Computed values

| formula | symmetry | system | method | remark | result |
|---|---|---|---|---|---|
| hexagonal wurtzite ZnO(0001) surface hydroxylated with 5.6 bridge-bonded OH per nm² | - | reaction O-Sn(iPr)(NMe2)2* + H2O → O-Sn(iPr)(NMe2)(OH)* + HNMe2 (co-reactant's ligand exchange; following O-H* + Sn(iPr)(NMe2)3 → O-Sn(iPr)(NMe2)2* + HNMe2; the grafted Sn is bonded to one O and one OH of the surface), 1.08 nm² surface cell | transition-state theory on rev-vdW-DF2//r2SCAN+rVV10 | r2SCAN+rVV10 missed its lab check on barriers; a higher saddle may lie on the way; a lower path may exist; the barrier may be largely the molecule's release from another site; the polar slab has an unscreened field | log10 of the rate of crossing the barrier in s⁻¹ (from the gas at 1 Torr, per free site, 200 °C) 2.4; log10 of the rate of crossing the barrier in s⁻¹ (from the gas at 1 Torr, per free site, 300 °C) 2.4; log10 of the rate of crossing the barrier in s⁻¹ (from the gas at 1 Torr, per free site, 400 °C) 2.3; log10 of the rate constant of crossing the barrier in s⁻¹ (from the adsorbed state, 100 °C) 0.9; log10 of the rate constant of crossing the barrier in s⁻¹ (from the adsorbed state, 200 °C) 3.6; log10 of the rate constant of crossing the barrier in s⁻¹ (from the adsorbed state, 300 °C) 5.3 |
| ordered Hf0.5Zr0.5O2 | Pc, No. 7 | Ga–Ga defect pair (GaHf–GaHf), polar orthorhombic phase, Hf and Zr in alternate (001) planes, charge -1, spin 1/2, about C1 symmetry, nucleus: O with 1 Ga at 1.90 Å, 1 Zr at 2.16 Å and 1 Hf at 2.23 Å, 2.88 Å from the atom with the most spin | DD-PBE0 on HSE06 geometries | this charge is never the stable one | isotropic ¹⁷O hyperfine coupling a -4.94 MHz; axial ¹⁷O hyperfine coupling b (A∥ = a + 2b) -5.15 MHz; quadrupole coupling eQVzz/h of ¹⁷O -4.04 MHz; net spin on the atom (in its Voronoi cell) 0.028 electrons |
| gas-phase silylation Rh(acac)(cod) + SiH2Cl2 → Rh(SiHCl2)(cod) + Hacac | - | Hacac: acetylacetone (enol), acac: acetylacetonate, cod: 1,5-cyclooctadiene | transition-state theory with Eckart tunneling on ωB97M-V//ωB97X-D3(BJ) | not checked against measurements | log10 of the reaction probability per collision (100 °C, high-pressure limit) -15.1; log10 of the reaction probability per collision (200 °C, high-pressure limit) -13.1; log10 of the reaction probability per collision (300 °C, high-pressure limit) -11.7; log10 of the reaction probability per collision (400 °C, high-pressure limit) -10.7 |
| Ru(0001)–amorphous SiO2–Ru(0001) junction with O added at an areal density of 1.1 nm⁻² | - | Si atom (bonded to 3 O at 1.65 to 1.67 Å and 1 N at 1.65 Å; bonded to the added N; 5.4 Å into the amorphous SiO2 from the electrode's outer plane) at N on O's site (4.4 Å into the amorphous SiO2 from the electrode's outer plane) in a stack | r2SCAN ΔSCF | atoms' shifts narrowly missed their lab check; one small model of the interface; the shift's zero is unsure by a few tenths of an eV; the frozen core made Si's shifts 12% too large in test molecules | core-level Si 2p binding-energy shift (relative to the mean line 3 to 5.5 Å from the metal in the amorphous SiO2 without the defect) -2.49 eV |
| ordered Ge0.25Si0.75 | P-4m2, No. 115 | P at an interstitial site (P_{i}), atomically ordered alloy | DD-RSH-CAM | a lower state may be missing; a charge may not be stable; this method missed its lab check on levels | zero phonon line (hole capture at charge 0) 0.44 eV |
| c-boron nitride | - | C–C defect pair (CB–CB), charge -1, spin 1/2, about C1 symmetry, nucleus: C with 2 N at 1.43 to 1.44 Å and 1 C at 1.45 Å, part of the defect and with the most spin | HSE | this charge is never the stable one | isotropic ¹³C hyperfine coupling a 640 MHz; axial ¹³C hyperfine coupling b (A∥ = a + 2b) 53.5 MHz; net spin on the atom (in its Voronoi cell) 0.511 electrons; net s spin on the atom (in its PAW sphere) 0.091 electrons; net p spin on the atom (in its PAW sphere) 0.305 electrons |
| wurtzite aluminum nitride | P6_3mc, No. 186 | Ga–vacancy defect pair (GaAl–VN), μ_tot(q = -1) = 0 μB, μ_tot(q = -2) = 1 μB, q = -1 in a metastable atomic configuration | DD-r2SCAN + one-dimensional multiphonon theory with HSE06 coupling | a lower electronic state was found; other routes probably dominate; such values missed their lab check badly, and real capture can be far faster | direct multiphonon capture cross-section at 300 K (electron capture at charge -1) 3.4e-19 cm² |
| amorphous In-Ga-Zn-O (In:Ga:Zn = 4:2:3) | - | O atom (neighbours Ga at 1.91 Å (which has 4 O), Zn at 2.00 Å (3 O), In at 2.13 Å (5 O); 2.35 Å from the defect) at an O vacancy with one H 3.7 Å away (charge -1; as H on metal; the missing O was bonded to 1 In, 1 Ga and 2 Zn; the metals nearest to the vacant site are Zn at 1.6 Å, In at 2.0 Å, In at 2.2 Å, Zn at 2.3 Å and Ga at 3.0 Å) | r²SCAN | not checked against measurements; a learned potential made the glass; it may ionize in a larger cell; metals trap two of the electrons, and in HSE06 such forms are almost never as stable as charge +1; without the cell's charged background, about 0.2 eV higher per unit of positive charge; with the core hole its sign may differ | initial-state O 1s binding-energy shift (relative to its element's mean in the defect-free film) -0.11 eV; initial-state O 1s binding-energy shift (relative to the same atom without the defect) -0.95 eV |
| Si-N bond-breaking reaction in wet etching of silicon nitride (modeled as a Si(NHSiH3)2(NH2)-NH2 cluster) by aqueous HF2⁻ with NH4⁺ | - | 3 extra explicit H2O, [preassociated etchant] = 1 M, associative mechanism | r2SCAN-D4/SMD//B3LYP-D4 | this method missed its lab check; the change with temperature is unreliable; ωB97M-V's Si-N barriers are far below those from measured etch rates | log10 of the Eyring rate per bond in s⁻¹ (80 °C, 1 mol/L of preassociated etchant) 8.6 |
| α-gallium nitride | - | Be–vacancy defect pair (BeGa–VGa), μ_tot(q = +1) = 1 μB, μ_tot(q = 0) = 0 μB, q = 0 in a metastable atomic configuration | HISS + one-dimensional multiphonon theory with HSE06 coupling | the same atoms are lower as another defect; from an extrapolated curve; such values missed their lab check badly, and real capture can be far faster | direct multiphonon capture cross-section at 300 K (hole capture at charge 0) 1.1e-20 cm² |
| clean (10-10) surface of InN | - | reaction GeH4(g) → GeH3* + H* (dissociative adsorption; GeH3 goes to the In atom and H to the N atom) at two bonded surface atoms (bare In and bare N), 1.61 nm² surface cell | HSE06-D3(BJ)//r2SCAN+rVV10 | not checked against measurements | adsorption energy before reaction (negative if bound) -0.51 eV; reaction energy (from the separated reactants to the product) -2.79 eV |
| ordered Mg0.25Zn0.75Se | P-43m, No. 215 | Li at the Zn position (LiZn), atomically ordered alloy | r²SCAN | - | unpaired electrons (charge 0) 1; unpaired electrons (charge -1) 0.0 |
| the reaction CH2CH* → C2H2* + H* on Si/Ti-terminated C54-TiSi2(131) (axes a < b < c) | - | - | harmonic transition-state theory on rev-vdW-DF2 | this method missed its lab check on barriers | log10 of the forward rate constant in s⁻¹ (200 °C) 6.6; log10 of the forward rate constant in s⁻¹ (300 °C) 7.7; log10 of the forward rate constant in s⁻¹ (400 °C) 8.5; log10 of the backward rate constant in s⁻¹ (300 °C, per site at unit coverages) 8.4 |
| tantalum carbide | Fm-3m, No. 225 | bound I–vacancy pair, with the vacancy on the Ta site,, relative to the defect-free crystal, I adjacent to 6 C, HI as I source and H2 as by-product, pure Ta as reservoir for the removed Ta | r²SCAN | not checked against measurements | solution energy (without zero-point energy) 10.41 eV; solution energy (with zero-point energy) 10.43 eV |
| the reaction Cu(P(CH3)3)(Cp)* → Cu(P(CH3)3)* + (Cp)* on Al-terminated θ-CuAl2(001) precovered with 16.4 H per nm² | - | 1.83 nm² cell | r2SCAN+rVV10//rev-vdW-DF2 | the same calculation in rev-vdW-DF2 missed its lab check on clean surfaces' barriers; the surface itself rearranges; the layer rearranges into a higher form than its reference, and a lower one may exist; the saddle has no imaginary mode on a rigid slab; may include a further rebuilding of the surface | activation barrier from the adsorbed reactant 0.25 eV |
| hydroxylated m-HfO2(-111) with 2.3 terminal and 2.3 bridging OH groups per nm² | - | band of the bend of OH bonded to two Hf (the lower in wavenumber of 2 such; 2 modes per cell) at the reacting site before the step O-H* + ZrCl4 → O-ZrCl3* + HCl, cell area 1.3 nm² | GGA-PBEsol | not checked against measurements | infrared intensity (per cell, field normal to the surface) 43 km/mol |